Formula	Case	Method	Remark	Weakening of adsorption relative to the clean surface (positive if weaker) [eV]
HCO adsorbate on Rh(211) precovered with ethylcyclopentadienyl at an areal density of 1.7 nm⁻²	surface cell area 1.78 nm²	optB88-vdW//rev-vdW-DF2	the same calculation in rev-vdW-DF2 missed its lab check on clean surfaces; the clean surface's cell may differ in width	-0.15
AlH(CH3)2 adsorbed on a RuAl(100) slab, Al-terminated and precovered with 2.5 EtCp per nm²	surface cell area 1.61 nm²	RPBE//rev-vdW-DF2	the same calculation in rev-vdW-DF2 missed its lab check on clean surfaces; the layer rearranges into a higher form than its reference, and a lower one may exist; the search may have missed a lower arrangement of the layer; the clean surface's cell may differ in width	1.48
NH3 adsorbate on Ru(10-15) precovered with ethylcyclopentadienyl at an areal density of 1.8 nm⁻²	surface cell area 1.69 nm²	rev-vdW-DF2	this method missed its lab check on clean surfaces; the clean surface's cell may differ in width	0.36
MoCp2Cl2 adsorbed on Mo(110) precovered with 24.0 B per nm²	surface cell area 1.75 nm²	optB88-vdW//rev-vdW-DF2	the same calculation in rev-vdW-DF2 missed its lab check on clean surfaces; an adsorbed state may be short-lived; it may split as it lands; the search may have missed a lower arrangement of the layer; the clean surface was searched harder than the layer; it binds differently on the clean surface	0.96
Ti(CH3)Cl3/C54-TiSi2(111) (Si-terminated, Si precoverage 8.8 nm⁻²)	surface cell area 1.36 nm²	RPBE//rev-vdW-DF2	the same calculation in rev-vdW-DF2 missed its lab check on clean surfaces; an adsorbed state may be short-lived	0.48
SiH3SiH2SiH2 on Co/Si-terminated CoSi(100) with preadsorbed Cp (1.9 nm⁻²)	surface cell area 1.56 nm²	rev-vdW-DF2	this method missed its lab check on clean surfaces; an adsorbate has partly split; an adsorbed state may be short-lived; the clean surface was searched harder than the layer; the clean surface's cell may differ in width	0.28
MoOCl4 adsorbate on a tetragonal MoSi2(112) slab with Si termination and a pre-existing I adlayer of 5.6 atoms nm⁻²	surface cell area 1.24 nm²	rev-vdW-DF2	this method missed its lab check on clean surfaces; the surface itself rearranges; the layer rearranges into a higher form than its reference, and a lower one may exist; it may split as it lands; the search may have missed a lower arrangement of the layer; it binds differently on the clean surface	1.55
Si2H6 adsorbed on Si-terminated MnP-type RhSi(011) (axes b < a < c) precovered with 4.4 PF3 per nm²	surface cell area 1.58 nm²	optB88-vdW//rev-vdW-DF2	the same calculation in rev-vdW-DF2 missed its lab check on clean surfaces; an adsorbed state may be short-lived; it binds differently on the clean surface	0.27
WOCl4 adsorbate on a tetragonal WSi2(112) slab with Si termination and a pre-existing O adlayer of 12.1 atoms nm⁻²	surface cell area 1.24 nm²	RPBE//rev-vdW-DF2	the same calculation in rev-vdW-DF2 missed its lab check on clean surfaces; the surface itself rearranges; it may split as it lands; an adsorbed state may be short-lived; may include a further rebuilding of the surface; the clean surface was searched harder than the layer; it binds differently on the clean surface	0.74
SiH2I2/Mo3Si(110) (Si-terminated, Si precoverage 8.9 nm⁻²)	surface cell area 1.35 nm²	r2SCAN+rVV10//rev-vdW-DF2	the same calculation in rev-vdW-DF2 missed its lab check on clean surfaces; an adsorbed state may be short-lived; it may split as it lands; it binds differently on the clean surface	1.32
OH adsorbed on the Ir(111) surface with 3.1 preadsorbed acetylacetonate ligands per nm²	1.61 nm² cell, acac: acetylacetonate	rev-vdW-DF2	this method missed its lab check on clean surfaces; the layer rearranges into a lower form than its reference; an adsorbed state may be short-lived; the layer has a lower arrangement that the search missed; the search may have missed a lower arrangement of the layer; the clean surface's cell may differ in width	0.00
SiH2Cl adsorbed on Ni/Si-terminated NiSi(111) precovered with 1.3 iPr-amd per nm²	1.54 nm² cell, iPr-amd: N,N'-diisopropylacetamidinate	r2SCAN+rVV10//rev-vdW-DF2	the same calculation in rev-vdW-DF2 missed its lab check on clean surfaces; the clean surface's cell may differ in width	0.05
AlH(CH3)2 adsorbed on Al/Sc-terminated Al3Sc(111) precovered with 8.6 CH3 per nm²	1.16 nm² cell	r2SCAN+rVV10//rev-vdW-DF2	the same calculation in rev-vdW-DF2 missed its lab check on clean surfaces; an adsorbed state may be short-lived; it binds differently on the clean surface	1.21
SiH3N(CH3)2 adsorbed on Ni-terminated δ-Ni2Si(100) (axes b < a < c) precovered with 3.8 N(CH3)2 per nm²	1.05 nm² cell	RPBE//rev-vdW-DF2	the same calculation in rev-vdW-DF2 missed its lab check on clean surfaces; the surface itself rearranges; the layer rearranges into a higher form than its reference, and a lower one may exist; an adsorbed state may be short-lived; it may split as it lands	1.57
SiHI2 adsorbed on Si-terminated NbSi2(10-12) precovered with 7.8 CH3O per nm²	1.53 nm² cell	optB88-vdW//rev-vdW-DF2	the same calculation in rev-vdW-DF2 missed its lab check on clean surfaces; the surface itself rearranges; includes a transfer of charge that depends on the cell, and is probably overstated; an adsorbed state may be short-lived; it binds differently on the clean surface	1.19
SiHI2 adsorbed on the Si-terminated CoSi2(111) surface pre-covered by 9.0 Cl nm⁻²	surface cell area 1.12 nm²	optB88-vdW//rev-vdW-DF2	the same calculation in rev-vdW-DF2 missed its lab check on clean surfaces; an adsorbed state may be short-lived; may include a further rebuilding of the surface	2.42
NiCp(NO) adsorbed on Al/Ni-terminated NiAl(110) precovered with 12.8 Al per nm²	surface cell area 0.94 nm²	rev-vdW-DF2	this method missed its lab check on clean surfaces; the surface itself rearranges; it binds differently on the clean surface	-1.20